compound  system  functional  remark  Hf Bader charge (ground state) [e]  final-state Bader charge of Hf, including the core-hole charge [e]
F-terminated monoclinic HfO<sub>2</sub>(001) (7.6 bridging F/nm²)  surface Hf atom (bonded to 4 O and 2 F, and to F of the adsorbate; 1.0 Å below the adsorbate-free surface's top heavy atom) beside intact adsorbed SiF4, coverage 0.95 per nm²  r2SCAN on r2SCAN+rVV10 geometries  one of several forms of this termination; the surface is metastable, as it has a lower form; at best metastable, as a reacted form is lower  2.72  2.88